PBEsol run on tetragonal CoMnNi6 (space group P4/mmm, No. 123), -2% uniaxial deformation along [001] finished: atomic volume = 11 A^3/atom
SevenNet-l3i5 (machine-learned potential) run on tetragonal Ge3Si (space group P-4m2, No. 115), biaxial ε∥ = +2.4%, (001) plane (remark: without LO-TO splitting) finished: maximum zone-center phonon frequency (no LO-TO splitting) = 327 cm^-1
rigid-ion Morse (force field) run on rhombohedral Mg2O6SiTi (space group R3, No. 146), -1.2% uniaxial deformation along [0001] finished: elastic strain energy = 1.225 meV atom⁻¹, applied uniaxial stress (σ > 0 for tension) = -3.320 GPa
rSCAN run on antiperovskite Co3InN finished: total density of states (TDOS) at EF = 0.303 states/eV per atom, near-EF spin polarization = -52.57 %, largest atomic spin magnetic moment = 1.102 μ_B
r²SCAN run on monoclinic Cd3CoO4 (space group Pm, No. 6) (remark: doubtful: it includes the strain energy of another functional's geometry) finished: formation enthalpy = -1.1 eV/atom
revPBE run on rhombohedral C5Ti8 (space group R-3m, No. 166) finished: formation enthalpy = -0.8 eV/atom
PBEsol run on GeSi3O8 (space group Immm), +0.75% biaxial strain in the (001) plane finished: distance from Ge to its farthest first-shell neighbor = 1.880 Å, relative change in the (001) interplanar spacing = -0.222 %
PBEsol run on orthorhombic Al4Bi2O9 (space group Pbam, No. 55), biaxial ε∥ = -1%, (001) plane finished: mh* (harmonic average over directions) = 1.880 m_0, elastic strain energy = 2.089 meV atom⁻¹, direction-averaged in-plane stress σip (positive for tension) = -2.482 GPa